First-principles data

Task: estimate the PBEsol result for hexagonal Ag<sub>2</sub>O(11-20) (4.6 Å film).
Answer: E<sub>vac</sub> − E<sub>F</sub> 5.22 eV

Task: estimate the rev-vdW-DF2 result for W<sub>2</sub>MoSi<sub>6</sub>(100) (C2/m) (17.6 Å film).
Answer: E<sub>vac</sub> − E<sub>F</sub> 5.00 eV

Task: estimate the PBEsol result for orthorhombic PtSi(001) (9.0 Å film).
Answer: E<sub>vac</sub> − E<sub>F</sub> 4.75 eV
In experiments on PtSi (Pnma), the work function is 4.97 eV.

Q: What does PBEsol give for an isolated sheet of AlSb?
A: The E<sub>vac</sub> − E<sub>F</sub> is 4.11 eV.

Q: What does PBEsol give for the (10-10) surface of Mn2P (P-62m) (5.2 Å film)?
A: The E<sub>vac</sub> − E<sub>F</sub> is 4.41 eV.

Task: estimate the HSEsol result for C40 WSi<sub>2</sub>(11-20) (5.3 Å film).
Answer: E<sub>vac</sub> − E<sub>F</sub> 4.75 eV
Experimentally, WSi2 (I4/mmm) has a work function of 4.7 eV (300 K).

Q: What does PBEsol give for Hf<sub>2</sub>S(10-10) (P6<sub>3</sub>/mmc) (5.8 Å film)?
A: The E<sub>vac</sub> − E<sub>F</sub> is 4.01 eV.

Q: What does r²SCAN give for RuRh(11-20) (R-3m) (8.1 Å film)?
A: The E<sub>vac</sub> − E<sub>F</sub> is 4.29 eV.

Q: What does LDA give for an isolated sheet of FeCoTe₂ (P-4m2, #115) (1 ML) (remark: doubtful)?
A: The E<sub>vac</sub> − E<sub>F</sub> is 4.20 eV.

Q: What does PBE+SOC give for SnC(001) (Fm-3m) (7.1 Å film)?
A: The E<sub>vac</sub> − E<sub>F</sub> is 4.29 eV.

Q: What does LDA give for a film with its surfaces parallel to the (11-20) planes of ZrB<sub>2</sub> (about 9 Å thick, with Ti for the outermost Zr)?
A: The E<sub>vac</sub> − E<sub>F</sub> is 4.75 eV.

Q: What does r²SCAN give for PdNiGe<sub>2</sub>(100) (Pmn2<sub>1</sub>) (5.3 Å film)?
A: The E<sub>vac</sub> − E<sub>F</sub> is 4.48 eV.